Calculated properties

According to r²SCAN, cubic ZnPd₁₂La₄ (Im-3m) has a shortest Pd–Zn distance of 2.48 Å, a Pd–Pd nearest-neighbor distance of 2.81 Å and a shortest La–Pd distance of 3.04 Å. At the r²SCAN level, hexagonal Ga₂Ni₃Tm (P6/mmm) shows a shortest Ni–Ga distance of 2.41 Å, a Ni–Ni nearest-neighbor distance of 2.45 Å, a shortest Tm–Ni distance of 2.72 Å and a shortest Tm–Ga distance of 3.00 Å. According to r²SCAN, orthorhombic AlCu₂Pd₆ (Fmmm) has a shortest Pd–Cu distance of 2.55 Å and a shortest Pd–Al distance of 2.56 Å. According to r²SCAN+rVV10, rhombohedral RhBa₈As₃I₄ (R-3m) has a shortest Ba–Rh distance of 3.13 Å, a shortest Ba–As distance of 3.23 Å and a shortest Ba–I distance of 3.65 Å.